Relaxed structures from a DFT study of cyclo[C(CH3)CH2CH2CH2CH2] adsorbed on Ir(100)

They can include metastable forms and reference structures, such as a clean host or a free molecule. Learned potentials proposed many of the starting structures, and made any amorphous part.

A slab (C6H11Ir80), relaxed in rev-vdW-DF2 with the first 48 atoms held:
97
Lattice="10.9144 0 0 0 10.9144 0 0 0 25" pbc="T T F"
Ir 0 0 6
Ir 2.729 0 6
Ir 5.457 0 6
Ir 8.186 0 6
Ir 0 2.729 6
Ir 2.729 2.729 6
Ir 5.457 2.729 6
Ir 8.186 2.729 6
Ir 0 5.457 6
Ir 2.729 5.457 6
Ir 5.457 5.457 6
Ir 8.186 5.457 6
Ir 0 8.186 6
Ir 2.729 8.186 6
Ir 5.457 8.186 6
Ir 8.186 8.186 6
Ir 1.364 1.364 7.929
Ir 4.093 1.364 7.929
Ir 6.822 1.364 7.929
Ir 9.55 1.364 7.929
Ir 1.364 4.093 7.929
Ir 4.093 4.093 7.929
Ir 6.822 4.093 7.929
Ir 9.55 4.093 7.929
Ir 1.364 6.822 7.929
Ir 4.093 6.822 7.929
Ir 6.822 6.822 7.929
Ir 9.55 6.822 7.929
Ir 1.364 9.55 7.929
Ir 4.093 9.55 7.929
Ir 6.822 9.55 7.929
Ir 9.55 9.55 7.929
Ir 0 0 9.859
Ir 2.729 0 9.859
Ir 5.457 0 9.859
Ir 8.186 0 9.859
Ir 0 2.729 9.859
Ir 2.729 2.729 9.859
Ir 5.457 2.729 9.859
Ir 8.186 2.729 9.859
Ir 0 5.457 9.859
Ir 2.729 5.457 9.859
Ir 5.457 5.457 9.859
Ir 8.186 5.457 9.859
Ir 0 8.186 9.859
Ir 2.729 8.186 9.859
Ir 5.457 8.186 9.859
Ir 8.186 8.186 9.859
Ir 1.364 1.36 11.814
Ir 4.094 1.367 11.818
Ir 6.818 1.37 11.819
Ir 9.554 1.361 11.811
Ir 1.365 4.091 11.814
Ir 4.098 4.098 11.836
Ir 6.818 4.097 11.838
Ir 9.544 4.098 11.82
Ir 1.364 6.823 11.816
Ir 4.097 6.817 11.835
Ir 6.817 6.816 11.838
Ir 9.547 6.821 11.82
Ir 6.823 9.55 11.812
Ir 1.363 9.551 11.815
Ir 4.09 9.55 11.814
Ir 9.555 9.551 11.812
Ir 2.728 0 13.638
Ir 8.186 0 13.636
Ir 0 2.728 13.637
Ir 2.714 2.724 13.633
Ir 8.2 2.711 13.633
Ir 0.012 5.457 13.637
Ir 2.716 5.452 13.64
Ir 0 8.187 13.639
Ir 2.724 8.191 13.634
Ir 5.461 8.197 13.637
Ir 8.191 8.205 13.631
Ir 0.001 10.913 13.639
Ir 5.457 10.901 13.635
Ir 5.455 2.702 13.657
Ir 8.214 5.45 13.665
Ir 5.459 5.455 13.737
H 5.384 3.065 15.596
H 7.839 5.566 15.599
C 5.619 5.33 15.882
H 4.601 7.243 16.225
H 3.519 5.827 16.261
C 5.532 3.869 16.398
C 7.001 5.81 16.355
H 7.564 3.108 16.462
C 4.527 6.187 16.53
H 7.058 6.899 16.493
H 4.625 3.735 17.012
C 6.833 3.568 17.155
C 7.344 4.95 17.574
H 4.616 6.139 17.633
H 8.414 4.966 17.823
H 6.687 2.87 17.991
H 6.787 5.326 18.451

A slab (C6H11Ir80), relaxed in rev-vdW-DF2 with the first 48 atoms held:
97
Lattice="10.9144 0 0 0 10.9144 0 0 0 25" pbc="T T F"
Ir 0 0 6
Ir 2.729 0 6
Ir 5.457 0 6
Ir 8.186 0 6
Ir 0 2.729 6
Ir 2.729 2.729 6
Ir 5.457 2.729 6
Ir 8.186 2.729 6
Ir 0 5.457 6
Ir 2.729 5.457 6
Ir 5.457 5.457 6
Ir 8.186 5.457 6
Ir 0 8.186 6
Ir 2.729 8.186 6
Ir 5.457 8.186 6
Ir 8.186 8.186 6
Ir 1.364 1.364 7.929
Ir 4.093 1.364 7.929
Ir 6.822 1.364 7.929
Ir 9.55 1.364 7.929
Ir 1.364 4.093 7.929
Ir 4.093 4.093 7.929
Ir 6.822 4.093 7.929
Ir 9.55 4.093 7.929
Ir 1.364 6.822 7.929
Ir 4.093 6.822 7.929
Ir 6.822 6.822 7.929
Ir 9.55 6.822 7.929
Ir 1.364 9.55 7.929
Ir 4.093 9.55 7.929
Ir 6.822 9.55 7.929
Ir 9.55 9.55 7.929
Ir 0 0 9.859
Ir 2.729 0 9.859
Ir 5.457 0 9.859
Ir 8.186 0 9.859
Ir 0 2.729 9.859
Ir 2.729 2.729 9.859
Ir 5.457 2.729 9.859
Ir 8.186 2.729 9.859
Ir 0 5.457 9.859
Ir 2.729 5.457 9.859
Ir 5.457 5.457 9.859
Ir 8.186 5.457 9.859
Ir 0 8.186 9.859
Ir 2.729 8.186 9.859
Ir 5.457 8.186 9.859
Ir 8.186 8.186 9.859
Ir 1.365 1.367 11.815
Ir 4.095 1.363 11.818
Ir 6.827 1.359 11.836
Ir 9.545 1.36 11.835
Ir 1.366 4.094 11.815
Ir 4.089 4.093 11.814
Ir 6.82 4.092 11.814
Ir 9.552 4.093 11.816
Ir 1.365 6.816 11.812
Ir 4.09 6.817 11.811
Ir 6.826 6.827 11.82
Ir 9.549 6.824 11.82
Ir 1.364 9.549 11.812
Ir 4.098 9.553 11.819
Ir 6.826 9.553 11.837
Ir 9.544 9.554 11.837
Ir 2.715 0 13.635
Ir 0.005 2.733 13.635
Ir 2.728 2.729 13.638
Ir 5.452 2.743 13.633
Ir 8.181 2.741 13.64
Ir 8.185 5.445 13.637
Ir 0.001 5.457 13.639
Ir 2.728 5.457 13.639
Ir 5.456 5.457 13.637
Ir 0.02 8.18 13.63
Ir 2.729 8.185 13.635
Ir 5.439 8.171 13.633
Ir 0.012 10.91 13.638
Ir 5.43 0.002 13.657
Ir 8.178 8.157 13.665
Ir 8.183 10.911 13.737
H 5.791 0.044 15.597
H 8.305 8.521 15.593
C 8.058 10.741 15.882
H 9.965 0.855 16.229
H 8.542 1.928 16.269
C 8.546 9.361 16.35
C 6.597 10.818 16.399
C 8.909 0.921 16.535
H 5.845 8.782 16.46
H 9.635 9.309 16.485
H 6.457 0.808 17.014
C 6.304 9.513 17.153
H 8.86 0.828 17.637
C 7.689 9.008 17.569
H 7.711 7.936 17.813
H 5.607 9.653 17.991
H 8.063 9.562 18.448

A slab (C6H11Ir80), relaxed in rev-vdW-DF2 with the first 48 atoms held:
97
Lattice="10.9144 0 0 0 10.9144 0 0 0 25" pbc="T T F"
Ir 0 0 6
Ir 2.729 0 6
Ir 5.457 0 6
Ir 8.186 0 6
Ir 0 2.729 6
Ir 2.729 2.729 6
Ir 5.457 2.729 6
Ir 8.186 2.729 6
Ir 0 5.457 6
Ir 2.729 5.457 6
Ir 5.457 5.457 6
Ir 8.186 5.457 6
Ir 0 8.186 6
Ir 2.729 8.186 6
Ir 5.457 8.186 6
Ir 8.186 8.186 6
Ir 1.364 1.364 7.929
Ir 4.093 1.364 7.929
Ir 6.822 1.364 7.929
Ir 9.55 1.364 7.929
Ir 1.364 4.093 7.929
Ir 4.093 4.093 7.929
Ir 6.822 4.093 7.929
Ir 9.55 4.093 7.929
Ir 1.364 6.822 7.929
Ir 4.093 6.822 7.929
Ir 6.822 6.822 7.929
Ir 9.55 6.822 7.929
Ir 1.364 9.55 7.929
Ir 4.093 9.55 7.929
Ir 6.822 9.55 7.929
Ir 9.55 9.55 7.929
Ir 0 0 9.859
Ir 2.729 0 9.859
Ir 5.457 0 9.859
Ir 8.186 0 9.859
Ir 0 2.729 9.859
Ir 2.729 2.729 9.859
Ir 5.457 2.729 9.859
Ir 8.186 2.729 9.859
Ir 0 5.457 9.859
Ir 2.729 5.457 9.859
Ir 5.457 5.457 9.859
Ir 8.186 5.457 9.859
Ir 0 8.186 9.859
Ir 2.729 8.186 9.859
Ir 5.457 8.186 9.859
Ir 8.186 8.186 9.859
Ir 1.366 1.364 11.814
Ir 4.097 1.365 11.814
Ir 6.82 1.365 11.815
Ir 9.548 1.364 11.816
Ir 1.359 4.099 11.82
Ir 4.096 4.089 11.811
Ir 6.821 4.088 11.812
Ir 9.551 4.095 11.819
Ir 1.36 6.825 11.837
Ir 4.088 6.825 11.819
Ir 6.822 6.82 11.812
Ir 9.556 6.826 11.837
Ir 1.359 9.544 11.836
Ir 4.09 9.549 11.818
Ir 9.555 9.546 11.835
Ir 6.821 9.553 11.814
Ir 0.005 0.012 13.64
Ir 2.734 0.014 13.634
Ir 5.457 0 13.638
Ir 8.18 0.005 13.634
Ir 0 2.716 13.637
Ir 2.729 2.729 13.637
Ir 5.458 2.728 13.639
Ir 8.185 2.729 13.639
Ir 2.746 5.442 13.633
Ir 5.457 5.456 13.636
Ir 8.166 5.452 13.63
Ir 5.471 8.186 13.636
Ir 8.174 8.182 13.637
Ir 0.008 5.428 13.665
Ir 0.002 8.183 13.737
Ir 2.755 8.187 13.658
H 10.796 5.796 15.596
H 2.391 8.225 15.598
C 0.123 8.015 15.881
H 9.13 9.042 16.227
C 10.549 6.635 16.349
H 10.551 10.117 16.265
C 1.584 8.093 16.401
H 2.336 6.057 16.479
H 9.459 6.582 16.479
C 10.186 9.11 16.532
H 1.725 9.002 17.01
C 1.872 6.792 17.165
C 0.485 6.288 17.575
H 10.234 9.019 17.635
H 0.463 5.217 17.823
H 2.564 6.938 18.006
H 0.106 6.845 18.449

A slab (C6H11Ir80), relaxed in rev-vdW-DF2 with the first 48 atoms held:
97
Lattice="10.9144 0 0 0 10.9144 0 0 0 25" pbc="T T F"
Ir 0 0 6
Ir 2.729 0 6
Ir 5.457 0 6
Ir 8.186 0 6
Ir 0 2.729 6
Ir 2.729 2.729 6
Ir 5.457 2.729 6
Ir 8.186 2.729 6
Ir 0 5.457 6
Ir 2.729 5.457 6
Ir 5.457 5.457 6
Ir 8.186 5.457 6
Ir 0 8.186 6
Ir 2.729 8.186 6
Ir 5.457 8.186 6
Ir 8.186 8.186 6
Ir 1.364 1.364 7.929
Ir 4.093 1.364 7.929
Ir 6.822 1.364 7.929
Ir 9.55 1.364 7.929
Ir 1.364 4.093 7.929
Ir 4.093 4.093 7.929
Ir 6.822 4.093 7.929
Ir 9.55 4.093 7.929
Ir 1.364 6.822 7.929
Ir 4.093 6.822 7.929
Ir 6.822 6.822 7.929
Ir 9.55 6.822 7.929
Ir 1.364 9.55 7.929
Ir 4.093 9.55 7.929
Ir 6.822 9.55 7.929
Ir 9.55 9.55 7.929
Ir 0 0 9.859
Ir 2.729 0 9.859
Ir 5.457 0 9.859
Ir 8.186 0 9.859
Ir 0 2.729 9.859
Ir 2.729 2.729 9.859
Ir 5.457 2.729 9.859
Ir 8.186 2.729 9.859
Ir 0 5.457 9.859
Ir 2.729 5.457 9.859
Ir 5.457 5.457 9.859
Ir 8.186 5.457 9.859
Ir 0 8.186 9.859
Ir 2.729 8.186 9.859
Ir 5.457 8.186 9.859
Ir 8.186 8.186 9.859
Ir 1.368 1.367 11.811
Ir 4.092 1.369 11.814
Ir 6.823 1.362 11.818
Ir 9.547 1.359 11.819
Ir 1.37 4.092 11.812
Ir 4.092 4.092 11.815
Ir 6.819 4.093 11.815
Ir 9.552 4.093 11.812
Ir 1.362 6.822 11.82
Ir 4.093 6.82 11.816
Ir 6.826 6.826 11.835
Ir 9.546 6.827 11.838
Ir 1.358 9.545 11.82
Ir 6.827 9.545 11.836
Ir 9.547 9.546 11.838
Ir 4.094 9.552 11.814
Ir 0.015 0.018 13.633
Ir 2.729 0.001 13.637
Ir 5.443 0.005 13.633
Ir 0.001 2.729 13.636
Ir 2.729 2.73 13.639
Ir 5.457 2.729 13.638
Ir 8.186 2.742 13.635
Ir 0.005 5.437 13.63
Ir 8.19 5.446 13.638
Ir 2.729 5.457 13.639
Ir 5.453 5.452 13.635
Ir 2.741 8.186 13.637
Ir 5.445 8.191 13.64
Ir 8.184 0.027 13.657
Ir 0.029 8.193 13.665
Ir 8.188 8.189 13.737
H 10.575 8.064 15.592
H 8.133 10.584 15.599
C 8.357 8.317 15.883
H 7.325 6.411 16.23
H 6.254 7.836 16.269
C 9.736 7.827 16.351
C 8.282 9.779 16.399
H 10.322 10.524 16.447
H 9.786 6.738 16.488
C 7.26 7.468 16.535
H 7.383 9.918 17.021
C 9.592 10.071 17.146
H 7.353 7.517 17.638
C 10.093 8.686 17.566
H 0.251 8.662 17.808
H 9.458 10.773 17.981
H 9.54 8.318 18.448

A slab (C6H11Ir80), relaxed in rev-vdW-DF2 with the first 48 atoms held:
97
Lattice="10.9144 0 0 0 10.9144 0 0 0 25" pbc="T T F"
Ir 0 0 6
Ir 2.729 0 6
Ir 5.457 0 6
Ir 8.186 0 6
Ir 0 2.729 6
Ir 2.729 2.729 6
Ir 5.457 2.729 6
Ir 8.186 2.729 6
Ir 0 5.457 6
Ir 2.729 5.457 6
Ir 5.457 5.457 6
Ir 8.186 5.457 6
Ir 0 8.186 6
Ir 2.729 8.186 6
Ir 5.457 8.186 6
Ir 8.186 8.186 6
Ir 1.364 1.364 7.929
Ir 4.093 1.364 7.929
Ir 6.822 1.364 7.929
Ir 9.55 1.364 7.929
Ir 1.364 4.093 7.929
Ir 4.093 4.093 7.929
Ir 6.822 4.093 7.929
Ir 9.55 4.093 7.929
Ir 1.364 6.822 7.929
Ir 4.093 6.822 7.929
Ir 6.822 6.822 7.929
Ir 9.55 6.822 7.929
Ir 1.364 9.55 7.929
Ir 4.093 9.55 7.929
Ir 6.822 9.55 7.929
Ir 9.55 9.55 7.929
Ir 0 0 9.859
Ir 2.729 0 9.859
Ir 5.457 0 9.859
Ir 8.186 0 9.859
Ir 0 2.729 9.859
Ir 2.729 2.729 9.859
Ir 5.457 2.729 9.859
Ir 8.186 2.729 9.859
Ir 0 5.457 9.859
Ir 2.729 5.457 9.859
Ir 5.457 5.457 9.859
Ir 8.186 5.457 9.859
Ir 0 8.186 9.859
Ir 2.729 8.186 9.859
Ir 5.457 8.186 9.859
Ir 8.186 8.186 9.859
Ir 1.362 1.365 11.816
Ir 4.096 1.364 11.816
Ir 6.828 1.357 11.839
Ir 9.546 1.361 11.835
Ir 1.366 4.094 11.813
Ir 4.09 4.094 11.812
Ir 6.821 4.091 11.814
Ir 9.551 4.094 11.813
Ir 1.366 6.817 11.811
Ir 4.09 6.817 11.811
Ir 6.824 6.824 11.817
Ir 9.547 6.827 11.819
Ir 1.36 9.549 11.815
Ir 4.096 9.55 11.814
Ir 6.826 9.555 11.838
Ir 9.544 9.559 11.843
Ir 2.727 -0.001 13.631
Ir 0.006 2.741 13.632
Ir 2.729 2.728 13.638
Ir 5.451 2.743 13.631
Ir 8.186 2.739 13.64
Ir 8.185 5.446 13.636
Ir 0 5.457 13.636
Ir 2.728 5.456 13.639
Ir 5.457 5.457 13.635
Ir 0.014 8.171 13.632
Ir 2.727 8.185 13.636
Ir 5.443 8.17 13.631
Ir 0.021 -0.001 13.653
Ir 8.181 8.162 13.659
Ir 5.428 10.905 13.652
Ir 8.177 0.006 13.75
H 10.907 0.024 15.698
H 8.186 8.577 15.653
H 5.817 10.663 15.813
C 8.026 10.823 15.923
H 6.449 1.406 16.156
H 9.226 1.768 16.156
C 6.624 0.335 16.335
H 10.466 8.692 16.273
C 8.382 9.405 16.414
C 9.084 0.782 16.628
C 10.344 10.847 16.683
C 9.856 9.404 16.862
H 7.7 9.113 17.234
H 6.457 0.13 17.411
H 0.165 0.261 17.431
H 8.729 0.967 17.663
H 9.935 9.091 17.915
